{"compound": "bare Ru(0001) versus amorphous Si2N2O with 1.7 NH2, 3.4 OH and 3.4 NH per nm²", "system": "initial uptake of bis(ethylcyclopentadienyl)ruthenium after the inhibitor aniline (100 Pa; a layer with a one-molecule gap in each cell wherever it stays), precursor partial pressure 10 Pa", "method": "transition-state theory on rev-vdW-DF2//r2SCAN+rVV10 (no better than guessing on published processes)", "remark": "this method missed its lab check on sticking probabilities; first steps on ideal surfaces, not a film's selectivity; one patch of a glass that a learned potential made; the slab has a lower form; this approach missed its lab check on selectivity; uptake on Ru(0001) may be too high; uptake on Si2N2O may be too high", "log10 of the uptake rate ratio of Ru(0001) to Si2N2O at 150 °C": 23.8, "log10 of the uptake rate ratio of Ru(0001) to Si2N2O at 250 °C": 19.1, "log10 of the uptake rate ratio of Ru(0001) to Si2N2O at 350 °C": 16.1}